When MoF adspecies on the Si termination of Mo3Si(110) is calculated with RPBE//rev-vdW-DF2 (remark: the same calculation in rev-vdW-DF2 missed its lab check), the formation energy (against Mo(s), HF(g) and H2(g)) is -0.42 eV. When the reaction Ir(cod)(Cp)* → Ir(cyclo[CCHCHCHCH])(cod)* + H* on Ir(111) (cod: 1,5-cyclooctadiene) is calculated with harmonic transition-state theory on RPBE//rev-vdW-DF2 (remark: the barrier may be too low, as DFT didn't follow the whole path; the reactant is unbound in this method, so this means little), the log10 of the forward rate constant in s⁻¹ (200 °C) is 12.5, the log10 of the forward rate constant in s⁻¹ (300 °C) is 12.5 and the log10 of the forward rate constant in s⁻¹ (400 °C) is 12.6. When an O atom (bonded to 3 Ga; 2.62 Å from the defect) at an O vacancy holding two H (charge 0; as two H on metals; the missing O was bonded to 3 Ga; nearest metals Ga at 2.0 Å, Ga at 2.0 Å, Ga at 2.5 Å, Ga at 3.2 Å and Ga at 3.6 Å) in amorphous In-Ga mixed oxide with a molar In-to-Ga ratio of 1:5 is calculated with LAK on r2SCAN geometries (remark: such values missed their lab check; a learned potential made the glass; the sign means little, as η is near 1), the quadrupole coupling C_Q of ¹⁷O is 3.58 MHz. We ran HSE06 on r2SCAN+rVV10 geometries on the noncentrosymmetric orthorhombic Pca2₁ polymorph of ZrO2 (epitaxially strained to the (001) plane of the polar phase at +2% biaxial strain, in its own lowest-energy orientation) (remark: not checked against measurements) and found that its energy relative to the polar Pca21 film is -12.4 meV per formula unit. When gaseous MoO(NH2)2 (name: diamidooxomolybdenum) is calculated with binary-encounter-Bethe (BEB) theory on Hartree-Fock orbitals with an ωB97M-V threshold (remark: not checked against measurements; Hartree-Fock's electronic state may differ from DFT's; a ground state's spin is unsure), the total electron-impact ionization cross section at 8 eV is 0.188 Å², the total electron-impact ionization cross section at 10 eV is 0.657 Å², the total electron-impact ionization cross section at 12 eV is 1.13 Å², the total electron-impact ionization cross section at 15 eV is 2.26 Å², the total electron-impact ionization cross section at 20 eV is 4.49 Å² and the total electron-impact ionization cross section at 30 eV is 7.76 Å². When the gas-phase reaction CH3NCO → CH3N + CO is calculated with CCSD(T)//PBE0-D3(BJ) (remark: not checked against measurements), the reaction enthalpy at 298 K is 300.1 kJ/mol. We ran PBEsol ΔSCF on r2SCAN+rVV10 geometries on a surface Ni atom (bonded to 5 Si, and to Hf of the adsorbate; 0.2 Å below the adsorbate-free surface's top heavy atom) beside intact adsorbed HfCl4 on bare Pnma-NiSi(010) (shortest cell edge along b) (adsorbed at an areal density of 0.89/nm²) (remark: its lab check passed, but had no case like this; the thin slab distorts; the surface is metastable, as it has a lower form; its calibration, in a metal, may not carry over) and found that its core-level Ni 2p3/2 binding energy (from the Fermi level, calibrated to one measured line) is 853.76 eV. When the Si-O hydrolysis step in acidic wet etching of SiO2 (modeled by the Si(OH)3-OSi(OH)3 cluster) with aqueous H3O⁺ (with 4 extra explicit water molecules and 1 M etchant, via an associative route other than the lowest route identified) is calculated with ωB97M-V/C-PCM//B3LYP-D4 (remark: this method missed its lab check; probably too high, as the hydronium must stay beside the bond), the Gibbs energy barrier at 25 °C (largest rise from the reactants or any minimum reached first) is 84.6 kJ/mol. We ran ωB97M-V//ωB97X-D3(BJ) on the reaction TaCl4(NSi2H6)(g) + e⁻ → TaCl3(NSi2H6)⁺(g) + Cl(g) + 2e⁻ (remark: not checked against measurements) and found that its thermochemical threshold energy at 0 K is 10.31 eV. We ran r2SCAN on r2SCAN+rVV10 geometries on a Cl atom (bonded to Si, and to Al of the surface; one of 2 alike) of intact adsorbed SiH2Cl2 on bare AlN(10-10) (coverage 1.08 per nm²) (remark: at best metastable, as a reacted form is lower) and found that its Bader charge of Cl (ground state) is -0.79 e, its Bader charge of Cl (with the core hole, counting its charge) is -0.06 e and its adsorbate's gain of Bader electrons with the core hole (which overstates the charge transfer) is 0.16. When Zr-substituted perovskite SrTiO3 (1 Zr on Ti sites per 4 formula units) (coherently strained (001) film, biaxial ε∥ = -3%, P4 symmetry) is calculated with DD-PBE0 on r2SCAN+rVV10 geometries (remark: not checked against measurements; for one orientation of the dopants), the theoretical band gap is 3.83 eV. We ran RPBE on the asymmetric 71° grain boundary (0 0 1)/(-2 0 1) in δ-Ni2Si (remark: not checked against measurements) and found that its grain boundary energy is 0.34 J/m². When H hopping between interstitial positions in cubic Nb (Im-3m) (path: the lowest for long-range travel) is calculated with RPBE (remark: an unconfirmed saddle), the migration barrier is 0.15 eV. When Pb on Cu's site at the extrinsic stacking fault on (111) in cubic Cu (Fm-3m) is calculated with PBEsol on r2SCAN geometries (remark: not checked against measurements), the segregation energy (on the site nearest the fault plane, negative if bound) is -0.098 eV. When Ti on Si's site in Si2N2O (Cmc21) (charge -1, spin 1/2, about C1 symmetry, nucleus: O with 1 Si at 1.59 Å and 1 Ti at 1.84 Å, 1.84 Å from the atom with the most spin) is calculated with HSE06 hybrid DFT, the net p spin on the atom (in its PAW sphere) is -0.005 electrons. When N-doped tetragonal (P42/nmc) HfO2 with N on 9.38% of anion sites and charge-compensating O vacancies on 4.69% of O sites (relaxed lattice, Hf32O55N6 simulation cell) is calculated with HSE06 on r2SCAN+rVV10 geometries (remark: not checked against measurements), the highest filled level relative to the polar Pca21 phase's (aligned at the anions) is 0.11 eV and the lowest empty level relative to the polar Pca21 phase's (aligned at the anions) is 0.14 eV. We ran scalar-relativistic MP2 on a free pair of neutral bromine and barium atoms (head-on approach along the lowest potential curve found, at the stated c.m. energy) (remark: not checked against measurements; less sure, as one determinant describes the pair poorly) and found that its distance of closest approach (at 1000 eV) is 0.692 Å. We ran HSE06 hybrid DFT on Zn on B's site beside a vacancy of N in free-standing monolayer h-BN (remark: not checked against measurements) and found that its formation energy when neutral (from hcp Zn, α-B and N2 gas) is 8.26 eV. When a free pair of neutral argon and iodine atoms (lowest-energy state found, with respect to the isolated atoms) is calculated with scalar-relativistic r2SCAN (remark: not checked against measurements), the interaction energy (0.25 Å apart) is 9867.3 eV, the interaction energy (0.3 Å apart) is 6524.4 eV, the interaction energy (0.35 Å apart) is 4403.6 eV, the interaction energy (0.4 Å apart) is 3096.4 eV, the interaction energy (0.45 Å apart) is 2256.5 eV and the interaction energy (0.5 Å apart) is 1696.7 eV. We ran r2SCAN on r2SCAN+rVV10 geometries on an O atom (bonded to 2 Si of the surface) of reacted N2O (split into N2 (with no bond to the surface) and O (on Si)) on dimerized Si(100) (2×1) with a monolayer of Cl, one on each dimer atom (adsorbed at an areal density of 0.85/nm²) (remark: other products may be lower) and found that its Bader charge of O (ground state) is -1.62 e, its Bader charge of O (with the core hole, counting its charge) is -0.95 e and its adsorbate's gain of Bader electrons with the core hole (which overstates the charge transfer) is 0.32. We ran B3LYP-D4/C-PCM on TS2 (Si–N hydrolysis assisted by NH3, Si nitride model cluster SiF3-NHSiH3, aqueous phase) (3 further explicit waters, etchant at 1 mol/L, associative path; at this point: 2 H transfers) and found that its Si-N distance (bond to the leaving group) is 1.717 Å and its magnitude of the imaginary frequency is 565 cm-1. We ran RPBE on rescaled r2SCAN geometries on a free-standing 1.1 nm thick (111) film of Rh (Fm-3m) (5 atomic layers, with 8 O atoms/nm² adsorbed in an ordered layer on the top face, 300 K, current along [1-21]) (remark: not checked against measurements; functionals differ widely on its moments) and found that its ballistic conductance per width (Fermi level shifted by -0.2 eV) is 21.5 G₀/nm, its ballistic conductance per width (Fermi level shifted by -0.1 eV) is 23.2 G₀/nm, its ballistic conductance per width (Fermi level shifted by +0.1 eV) is 20.7 G₀/nm and its ballistic conductance per width (Fermi level shifted by +0.2 eV) is 20.4 G₀/nm. We ran RPBE//rev-vdW-DF2 on the reaction Ti(N(CH3)2)(NH)* → Ti(N(CH3)2)N* + H* on N/Ti-terminated TiN(100) (remark: this method puts whole depositions too far uphill) and found that its reaction energy (each species adsorbed separately) is 0.85 eV. We ran rev-vdW-DF2 on SiCH3(a) + H(a) → CH4(a) + Si(a) on Co(0001) (remark: not checked against measurements) and found that its reaction energy (each species adsorbed separately) is 0.76 eV.